DFT results

[HSE03] Sb (R-3m): mean density of states in a window of roughly ±0.2 eV centred on E_F = 0.142 states/eV per atom
[GGA-PBEsol] InGa2 (I4/mmm), +3% biaxial strain parallel to (001): mean density of states in a window of roughly ±0.2 eV centred on E_F = 0.421 states/eV per atom, mean Fermi speed = 13.51 10⁵ m/s
[r²SCAN] Zr2RuGe2 (P4/mbm): mean density of states in a window of roughly ±0.2 eV centred on E_F = 0.309 states/eV per atom, Hill-averaged shear modulus G_H = 77.49 GPa, aggregate Young's modulus Y (VRH) = 201.1 GPa, elastic stiffness c11 = 235.5 GPa, elastic stiffness c12 = 173.3 GPa, elastic stiffness c13 = 109.2 GPa
[HSE] gupeiite (Fe3Si): mean density of states in a window of roughly ±0.2 eV centred on E_F = 0.654 states/eV per atom, degree of spin polarisation around E_F = -65.53 %, highest spin moment of any atom = 2.937 Bohr magnetons; vs measured: ordered moment 2.3 μB (D03, for Fe, B site, approximate, neutron diffraction)
[r²SCAN] MoAgCl6 (R-3): mean density of states in a window of roughly ±0.2 eV centred on E_F = 0.520 states/eV per atom, degree of spin polarisation around E_F = 100 %, highest spin moment of any atom = 0.891 Bohr magnetons
[r²SCAN] VNbWRu3 (P4mm), cell parameters taken from TaNbWRu3: mean density of states in a window of roughly ±0.2 eV centred on E_F = 0.819 states/eV per atom
[MN12-SX] YbCo2Ga2 (I4/mmm), -3% biaxial strain parallel to (001): mean density of states in a window of roughly ±0.2 eV centred on E_F = 0.529 states/eV per atom
[GGA-PBEsol] WZn7 (Fm-3m): mean density of states in a window of roughly ±0.2 eV centred on E_F = 0.263 states/eV per atom, Hill-averaged shear modulus G_H = 54.03 GPa, aggregate Young's modulus Y (VRH) = 141.9 GPa, elastic stiffness c11 = 169.2 GPa, elastic stiffness c12 = 105.5 GPa, elastic stiffness c44 = 77.00 GPa
[r²SCAN] SrAg3 (P63/mmc) (remark: doubtful): mean density of states in a window of roughly ±0.2 eV centred on E_F = 0.301 states/eV per atom
[r2SCAN+SOC] SrLaRu2Ge2 (P4mm), +4.5% [100]/[001] shear strain: mean density of states in a window of roughly ±0.2 eV centred on E_F = 0.688 states/eV per atom
[HSE] V2GaGe (P63/mmc) (remark: doubtful): mean density of states in a window of roughly ±0.2 eV centred on E_F = 0.591 states/eV per atom
[optPBE-vdW] Ni4Ga3Ge (R3): mean density of states in a window of roughly ±0.2 eV centred on E_F = 0.243 states/eV per atom
[SG4] YScS (P4/nmm): mean density of states in a window of roughly ±0.2 eV centred on E_F = 0.698 states/eV per atom, Hill-averaged shear modulus G_H = 58.79 GPa, aggregate Young's modulus Y (VRH) = 143.7 GPa, elastic stiffness c11 = 147.0 GPa, elastic stiffness c12 = 75.28 GPa, elastic stiffness c13 = 41.98 GPa
[rMS-RPBEl] Ta5Rh4Co (P4/mmm): mean density of states in a window of roughly ±0.2 eV centred on E_F = 0.785 states/eV per atom
[BEEF-vdW] MoCo4Cu (I422): mean density of states in a window of roughly ±0.2 eV centred on E_F = 1.405 states/eV per atom, degree of spin polarisation around E_F = -44.57 %, highest spin moment of any atom = 1.003 Bohr magnetons
[GGA-PBEsol] Ca2Hg3Cu2 (C2/m): mean density of states in a window of roughly ±0.2 eV centred on E_F = 0.452 states/eV per atom